Calculated properties

formula  case  method  shortest C–S bond length, q = +2 [Å]  magnitude of the C displacement from its lattice site for defect charge +2 [Å]  shortest C–S bond length, q = +1 [Å]  magnitude of the C displacement from its lattice site for defect charge +1 [Å]  shortest C–S bond length, q = 0 [Å]  magnitude of the C displacement from its lattice site for defect charge 0 [Å]
zinc-blende ZnS  C_Zn  HSE06  1.73  0.67  1.78  0.61  1.68  1.72